- AgCoAl (I4mm), +4.5% biaxial strain in the (001) plane: GGA-PBE volume per atom 14.6 Å³/atom
- beryllium zinc mercury sulfide (BeZn3Hg3S7) (No. 160): GGA-PBE enthalpy of formation -0.51 eV per atom
- 14H-carborundum (No. 156), under biaxial strain of +0.8% in the (0001) plane: GGA-PBEsol ε⊥ (normal to the (0001) plane) -0.176 %
- SnGeBi4Te8, freestanding sheet, biaxial in-plane strain ε = +3.6%: revTPSS ionization potential 5.24 eV
- wurtzite aluminium antimonide (No. 186), under biaxial strain of -0.5% in the (11-20) plane: SevenNet-l3i5 (machine-learned potential) total energy per atom referenced to zero strain 0.338 meV/atom, mean in-plane stress (negative in compression) -0.360 GPa
- intermetallic La3Tl (No. 221), under biaxial strain of +1.5% in the (001) plane: GGA-PBE density of states N(E) averaged over approximately EF ± 0.2 eV 1.290 states/eV per atom
- alpha-ditantalum carbide, under biaxial strain of -1.2% in the (0001) plane: r²SCAN Fermi-level density of states 0.236 states/eV per atom
- cadmium diarsenide (CdAs2) (No. 98): GGA-PBEsol (remark: without LO-TO splitting) highest-frequency Γ mode without LO–TO splitting 254 cm⁻¹